DFT results

[PBEsol ΔSCF on r2SCAN+rVV10 geometries] hydroxylated monoclinic HfO2(-111), with 2.3 terminal OH and 2.3 bridging OH per nm², O atom (bonded to C; accepting an H bond from O; one of 2 alike) of intact adsorbed Mo(CO)6, coverage 0.76 per nm² (remark: not checked against measurements; a bond of the surface opens): core-level O 1s binding-energy shift (relative to O bonded to C in gaseous hexacarbonylmolybdenum) = -1.46 eV